Task: estimate the r²SCAN + SOC result for Si2As2O7 (space group P-1).
Answer: valence spin splitting 0.00 meV, valence spin splitting coefficient α 0.00 eV Å, conduction spin splitting 0.00 meV and conduction spin splitting coefficient α 0.00 eV Å

Q: What does r²SCAN + SOC give for triclinic C8H6N4OS (space group #2)?
A: The valence spin splitting is 0.00 meV, the valence spin splitting coefficient α is 0.00 eV Å, the conduction spin splitting is 0.00 meV and the conduction spin splitting coefficient α is 0.00 eV Å.

Q: What does r²SCAN + SOC give for orthorhombic BaLa2O4 (space group #63)?
A: The valence spin splitting is 0.00 meV, the valence spin splitting coefficient α is 0.00 eV Å, the conduction spin splitting is 0.00 meV and the conduction spin splitting coefficient α is 0.00 eV Å.

Task: estimate the r²SCAN + SOC result for orthorhombic Rb2CuAlP2 (space group #72).
Answer: valence spin splitting 0.00 meV, valence spin splitting coefficient α 0.00 eV Å, conduction spin splitting 0.00 meV and conduction spin splitting coefficient α 0.00 eV Å

Task: estimate the r²SCAN + SOC result for monoclinic CaYb(CN2)I2 (space group #8).
Answer: valence spin splitting 43 meV, conduction spin splitting 5 meV and conduction spin splitting coefficient α 0.10 eV Å

Task: estimate the r²SCAN + SOC result for monoclinic lanthanum disilicate (space group #14).
Answer: valence spin splitting 0.00 meV, valence spin splitting coefficient α 0.00 eV Å, conduction spin splitting 0.00 meV and conduction spin splitting coefficient α 0.00 eV Å

Task: estimate the r²SCAN + SOC result for Ba3Sr4(BO3)3F5 (space group P63mc).
Answer: valence spin splitting 0.00 meV and conduction spin splitting 0.00 meV

Task: estimate the r²SCAN + SOC result for InHCl4 (space group C2/c).
Answer: valence spin splitting 0.00 meV, valence spin splitting coefficient α 0.00 eV Å, conduction spin splitting 0.00 meV and conduction spin splitting coefficient α 0.00 eV Å

Task: estimate the r²SCAN + SOC result for triclinic C16H13BrN4O4S (space group #2).
Answer: valence spin splitting 0.00 meV, valence spin splitting coefficient α 0.00 eV Å, conduction spin splitting 0.00 meV and conduction spin splitting coefficient α 0.00 eV Å

Q: What does r²SCAN + SOC give for orthorhombic Rb2PdCl3F (space group #38)?
A: The valence spin splitting is 8 meV and the conduction spin splitting is 0.00 meV.

Q: What does r²SCAN + SOC give for monoclinic NaCa2YCl8 (space group #10)?
A: The valence spin splitting is 0.00 meV, the valence spin splitting coefficient α is 0.00 eV Å, the conduction spin splitting is 0.00 meV and the conduction spin splitting coefficient α is 0.00 eV Å.

Task: estimate the r²SCAN + SOC result for monoclinic Rb2BaMgF6 (space group #14).
Answer: valence spin splitting 0.00 meV, valence spin splitting coefficient α 0.00 eV Å, conduction spin splitting 0.00 meV and conduction spin splitting coefficient α 0.00 eV Å

Q: What does r²SCAN + SOC give for orthorhombic Rb2KAgO2 (space group #58)?
A: The valence spin splitting is 0.00 meV, the valence spin splitting coefficient α is 0.00 eV Å, the conduction spin splitting is 0.00 meV and the conduction spin splitting coefficient α is 0.00 eV Å.

Task: estimate the r²SCAN + SOC result for KTlSeO4 (space group Cmcm).
Answer: valence spin splitting 0.00 meV, valence spin splitting coefficient α 0.00 eV Å, conduction spin splitting 0.00 meV and conduction spin splitting coefficient α 0.00 eV Å

Q: What does r²SCAN + SOC give for orthorhombic CaYAuTe3 (space group #63)?
A: The valence spin splitting is 0.00 meV, the valence spin splitting coefficient α is 0.00 eV Å, the conduction spin splitting is 0.00 meV and the conduction spin splitting coefficient α is 0.00 eV Å.

Task: estimate the r²SCAN + SOC result for rhombohedral Na3Tl(NO3)4 (space group #155).
Answer: valence spin splitting 0.00 meV, conduction spin splitting 64 meV and conduction spin splitting coefficient α 0.18 eV Å